First-principles data

HISS predicts that In_As near the HfO2/In-terminated InAs(001) interface (1.1 Å into the InAs from interface 2, the lower cation-terminated (001) face of InAs against HfO2, at a site bonded to 4 In) (remark: one site in one model; the same calculation in HSE06 missed its lab check) has an effective Hubbard correlation energy U of the defect at charge -1 of 0.14 eV.
r2SCAN+rVV10 gives a Ru atom (bonded to 6 C, and to 4 W of the surface) of intact adsorbed Ru(EtCp)2 on bare W(110) (coverage 0.88 per nm²) (remark: partly dissociated, with a bond stretched by over 18%) a d_min(Ru–C) of 2.24 Å, a max. Ru-C bond distance of 2.34 Å, a closest Ru–W contact distance to the surface of 2.52 Å, a maximum Ru–W bond distance to the substrate of 3.04 Å and a vertical position with respect to the top non-H surface atom prior to adsorption of 2.1 Å.
r2SCAN ΔSCF gives mercury substituting for magnesium (Hg_Mg) in rock-salt MgO (charge 0, atom: O with 5 Mg at 1.98 to 2.13 Å and 1 Hg at 2.28 Å, 2.3 Å from the defect) (remark: such values missed their lab check) a ΔBE(O 1s) vs. defect-free bulk of -0.29 eV, an O 1s initial-state CLS vs. defect-free bulk of 0.17 eV and a final-state term of the O 1s CLS (referenced to the defect-free bulk) of -0.46 eV.
HSE06+D3(BJ) gives interstitial O near the interface of amorphous HfO2 on monolayer WS2 (0.1 Å into the monolayer WS2 from interface 1, bonded to 1 S at charge 0, bonded to 1 H + 1 Hf at charge -2, Fermi level at the VBM of monolayer WS2, against O2 molecules) (remark: one site in one model; the defect moves or rebonds away from this site; not checked against measurements) an E^f (q = -2) of 1.43 eV.
DFT (r2SCAN) gives NbAl3 (space group I4/mmm, tetragonal) (D0₂₂, uniaxial tension along [001], other stresses relaxed) a true stress in tension at 15% strain of 28.5 GPa.
r2SCAN+rVV10 predicts that the band of the antisymmetric C-H stretch of CH2 bonded to C and Zn (mixed with the antisymmetric C-H stretch of CH3 bonded to C; one mode per cell) at the reacting site before the step ZnEt* → Zn* + Et* (earlier: ZnEt2 dissociates at its bond to Et) on bare iridium (111) substrate (cell area 1.0 nm²) (remark: noisy force constants) has a longitudinal Cartesian force constant between the bonded atoms of 29.6 eV/Å² and a relative contribution of the named vibration to the band of 75 %.
rev-vdW-DF2 predicts that the reaction Mo(cyclo[CCHCHCHCH])(Cp)* → Mo(Cp)* + cyclo[CCHCHCHCH]* on Si-terminated Mo5Si3(110) has a TS Mo···C distance (bond cleavage) of 3.04 Å, a transition-state imaginary-mode wavenumber with immobile slab atoms, sign dropped of 147 cm^-1, a Bader charge on the adsorbate in the transition state (net) of -0.35 e and a ΔE_ZPE‡ for the forward reaction of -0.05 eV.
DFT-LDA gives rutile-phase TiO2 containing 1 Pb in place of Ti and 2 F in place of O per 16 formula units (energetically most favorable arrangement found, no external stress, C2 space group, axes of the rutile parent cell with a ≤ b, single-domain fixed-cell response at 0 K) (remark: the same calculation in r2SCAN+rVV10 missed its lab check; the rutile cell can't hold a distortion that may lower it; the gap is narrow, which makes responses unsure; undoped rutile TiO2 comes out much too soft) a smallest principal component of the static permittivity tensor of 88.8, a middle principal value of the diagonalised static permittivity tensor of 151 and a maximum static dielectric eigenvalue ε_max of 213.